First-principles data

Calculations on corundum-type Mg4Ta2O9 (+2.4% (11-20) biaxial strain) with DFT (r2SCAN) yield a harmonic mean of the directional hole effective masses of 1.230 mₑ, a total energy per atom referenced to zero strain of 10.94 meV per atom and a mean in-plane stress (negative in compression) of 6.870 GPa.
Calculations on Li2Si2O5 (Ccc2) (under biaxial strain of +3% in the (001) plane, other dimensions fixed) with DFT-PBEsol (remark: doubtful) yield a harmonic mean of the directional hole effective masses of 4.044 mₑ and a total energy per atom referenced to zero strain of 11.43 meV per atom.
With DFT-PBEsol, we obtain for SrInGe (Pnma) (in the unit cell of SrInSn) an avg. NN distance r_NN of 3.062 Å and a ⟨d_NN⟩ (Ge site, 9-fold coordination) of 3.260 Å.
With DFT (r2SCAN), we obtain for FeOF (Pmn21) (-2.4% biaxial strain in the (001) plane) an atomic volume of 10.7 Å^3/atom.
Calculations on W3Ti2Al4 (C222) with EAM (force field) yield an atomic volume of 17.6 Å^3/atom.
Calculations on ordered Sn0.75Si0.25C (Amm2) (Ima2 ordering) with MACE-MPA-0 (machine-learned potential) yield an energy relative to the P-43m ordering of 36.62 meV per atom.
Calculations on ordered Sn0.5Ge0.5Si2N4 (Pm) with PET-OMAD-S (machine-learned potential) yield an atomic volume of 11.6 Å^3/atom.
Calculations on TiPtGe (F-43m) (in the unit cell of HfPtGe) with DFT-PBEsol yield a computed bandgap of 0.80 eV.
Calculations on RuRhCo2 (P3m1) (-0.75% (0001) biaxial strain) with DFT (LDA) yield an average DOS within approximately ±0.2 eV of the Fermi level of 1.074 states/eV per atom, a mean Fermi speed of 3.661 10⁵ m/s, a spin polarization near the Fermi level of 1.34 %, a largest single-site spin moment (m_max) of 1.464 μB, a total energy per atom referenced to zero strain of 2.769 meV per atom and a mean in-plane stress (negative in compression) of -5.372 GPa.
With DFT-PBEsol, we obtain for BAs (F-43m) (on the lattice of BP) an electron effective mass m* of 0.28 mₑ.
With DFT-PBE, we obtain for NbC (P-6m2) (remark: without LO-TO splitting) a maximum zone-center phonon frequency (no LO-TO splitting) of 484 cm⁻¹. Measurements on NbC (Fm-3m) find a zone-centre TO phonon of 17 THz (zone-centre optical mode, TO and LO not distinguished).
Calculations on Hf3GeO8 (Pmm2) (pressure: 6 GPa) with DFT-PBEsol yield an atomic volume of 10.4 Å^3/atom.
With PBE0, we obtain for Zn6SSe5 (Cm) a computed minimum direct band gap of 3.057 eV.
With DFT-PBE, we obtain for ordered CsCl0.5Br0.5 (P4mm) (-0.5% (001) biaxial strain) a total energy per atom referenced to zero strain of 0.351 meV per atom and a mean in-plane stress (negative in compression) of -0.168 GPa.
Calculations on Si8C5Ge3 (Cm) (uniaxial [001] strain of +2.4%) with LAK yield a computed bandgap of 0.00 eV.
Calculations on a two-dimensional crystal of SiSe2 with DFT (r2SCAN) yield a computed bandgap of 0.82 eV.
With WC, we obtain for Ta3Ti2C5 (C2/m) an atomic volume of 10.7 Å^3/atom.
With DFT-PBEsol, we obtain for ZrS2 (Pa-3) a total energy with respect to the P42/nmc structure of 74.47 meV per atom.
Calculations on TaWMo3N5 (P3m1) with MS2 yield a computed bandgap of 0.00 eV.
Calculations on a sheet of MnBi2S4 (-1% biaxial strain in its plane) with DFT-PBEsol yield a total magnetic moment per atom of 0.71 μB/atom.
Calculations on NiAs-type CoSb with DFT-PBEsol yield a computed bandgap of 0.00 eV.
Calculations on a sheet of InGaS2 (on the lattice of InGaSe2) with DFT (r2SCAN) yield a computed minimum direct band gap of 1.625 eV.
With DFT-PBE, we obtain for D022 Mn3Ga a heat of formation of -0.12 eV atom⁻¹.
With DFT (r2SCAN), we obtain for Sc2TlP3 (P-6m2) (pressure: 5 GPa) (remark: doubtful) an average DOS within approximately ±0.2 eV of the Fermi level of 0.244 states/eV per atom.